Computed values

formula	symmetry	system	functional	remark	strain component in the direction normal to (001) [%]
tetragonal Ta$_{2}$VO$_{6}$	P4$_{2}$/mnm	+3% biaxial strain in the (001) plane	r2SCAN	not the ground state	-1.924